First-principles data

Task: estimate the DD-RSH-CAM result for the point defect Re_Al in ordered In₀.₂₅Al₀.₇₅As (P4̄3m) (chemically ordered alloy) (remark: spin-orbit coupling matters here, and is left out; less sure for a partly filled d or f shell).
Answer: (+1/0) thermodynamic transition level above the valence band edge 0.78 eV, (+1/0) thermodynamic transition level below the conduction band edge 1.48 eV, (0/-1) thermodynamic transition level above the valence band edge 1.64 eV and (0/-1) thermodynamic transition level below the conduction band edge 0.62 eV